Computed values

[MACE-MPA-0+D3(BJ) (machine-learned potential)] AgRb2AsS4 [#2], neutral Ag monovacancy, 32-atom simulation cell, with respect to the elemental phases: formation energy E_f = 0.56 eV
[PBEsol+DMFT] CoTaZrSi2 [#119], Pt at the Co position, 1 in every 5 substituted: max. long-lived d moment (PM state) = 0.567 Bohr magnetons, largest unscreened (instantaneous) d-shell local moment = 1.514 Bohr magnetons
[DFT (PBEsol)] BiInAg [#71], (100) facet, t_film = 8.3 Å (remark: doubtful): N(E) within ~0.2 eV of E_F = 0.509 states/eV per atom
[r2SCAN meta-GGA] CsMg2Zn2As3 [Pmmm], neutral As interstitial, 32-atom cell: greatest distance moved by any host atom = 0.620 Å
[OFR2] NbTaCAs [#187], Bi at the As position (next to 6 Nb), 1 in every 8 substituted: N(E) within ~0.4 eV of E_F = 0.355 states/eV per atom
[DFT (PBEsol)] Li2CdSiTe4 [I-42m] (remark: doubtful): orientationally averaged effective hole mass (harmonic average) = 0.372 mₑ
[DFT-LDA] AlTiN2 [#122], neutral Al monovacancy, 32-atom simulation cell, with respect to the elemental phases: formation energy E_f = 2.36 eV
[r2SCAN meta-GGA] AuSr2N [#11]: lowest Γ-point phonon frequency excluding acoustic modes (imaginary reported as negative) = 31.79 cm^-1